Simulation summary

| compound | space group | case | functional | remark | result | observed |
|---|---|---|---|---|---|---|
| Ge2Si | C2 | (100) facet, 8.3 Å film, hydrogen-capped | HSE06 | - | calculated E_g 2.3 eV | - |
| Nb4SiBi2 | I4/mcm | (101) surface, 11.1 Å film | PET-OMat-S (machine-learned potential) | - | γ_surf 1.4 J m-2 | - |
| GaS8V4 | F-43m | (001) facet, 14.3 Å film | r2SCAN+rVV10 | - | DOS within ~0.2 eV of E_F 0.565 states/eV per atom | - |
| MgO6Sn3Zn2 | Cm | neutral Vac(Zn) (site 2 of 2), 24-atom cell, from the pure elements | SevenNet-l3i5+D3(BJ) (machine-learned potential) | - | formation energy E_f 2.5 eV | - |
| AlAs5B2Ga2 | Cm | (010) facet, 7.4 Å film | PBEsol | - | γ_surf 0.7 J m-2 | - |
| diamond cubic Si | Fd-3m | Br substituting for Si, 1 in 54 | r2SCAN | - | a-axis lattice constant 5.460 Å; ⟨d⟩ from the doped site to its 4 NNs 2.696 Å; volumetric strain based on volume per atom 0.800 % | - |
| In3Ga5Se4S4 | P1 | As substituting for S (site 2 of 4), 1 in 8 | PBE0 | doubtful | total spin moment m_s of the cell 0.500 Bohr magnetons; max. atomic spin moment m_s 0.144 Bohr magnetons | - |
| Cl4CuLi3 | R3m | neutral Vac(Cu), 32-atom cell | HSE06 | doubtful: a hybrid seldom loses a moment, so this one has probably kept a false state from its start | calculated maximum gap around the Fermi energy 4.581 eV; calculated energy gap between occupied and unoccupied states 0.000 eV; total spin moment m_s of the cell 0.000 Bohr magnetons; max. atomic spin moment m_s 0.000 Bohr magnetons | - |
| CdCu2SSe3Si | Cm | (010) facet, 8.0 Å film | N12-SX | - | electron affinity 3.8 eV | - |
| trigonal selenium | P3121 | Mo(Se), 1.85% Mo | PBEsol+SOC | - | calculated maximum gap around the Fermi energy 0.285 eV; calculated energy gap between occupied and unoccupied states 0.285 eV | undoped Se (P3121): band gap = 1.86 eV |
| CrNi2Rh | F222 | neutral Vac(Ni) (site 2 of 2), 32-atom cell | PBEsol+DMFT | - | largest screened d-shell local moment in the paramagnetic phase 1.897 Bohr magnetons; largest unscreened (instantaneous) d-shell local moment 2.795 Bohr magnetons | - |
| B4Co5Ni7 | P1 | - | r2SCAN | - | mass per unit volume 8.496 g cm⁻³; a-axis lattice constant 4.161 Å; unit-cell parameter b 6.270 Å; c 6.296 Å | - |